DFT results

We ran DFT-PBEsol on a 2D sheet of Ga8TeSe3S4 and found that its E_mix (reference: Ga2SeS and Ga2TeS sheets of the same type) is 2.685 meV atom⁻¹.
When zirconium-site lanthanum (La_Zr) in m-zirconium oxide (1 of 8 replaced) is calculated with DFT-PBEsol, the net spin magnetization integrated over the cell is 0.998 Bohr magnetons and the maximum local spin moment is 0.134 Bohr magnetons.
We ran DFT-PBE on the (11-20) facet of MgZn2Te3 [P3m1] (d_slab = 6.5 Å) and found that its calculated bandgap energy is 1.8 eV.
We ran r²SCAN+D3(BJ) on the (11-20) facet of scandium aluminate [R3c] (d_slab = 10.2 Å) and found that its VBM depth below vacuum is 6.9 eV.
When a 2D sheet of ordered GaSe0.5S0.5 [P63mc] (layer count 1) is calculated with GLLB-SC, the electron band mass is 0.51 mₑ.
When the (110) facet of Li2AgPd [Fm-3m] (d_slab = 8.4 Å) is calculated with DFT (LDA), the E_surf is 1.0 J/m².
When the (11-20) facet of HfZrCN [R3m] (d_slab = 9.8 Å) is calculated with RPBE (remark: doubtful: it includes the strain energy of another functional's geometry), the E_surf is 2.9 J/m².
Experiment gives SiO2 (phase not stated) an electron affinity of 0.9 eV. We ran DFT-PBEsol on the (001) facet of stishovite (silicon dioxide) (d_slab = 4.0 Å) and found that its electron affinity χ is 4.9 eV.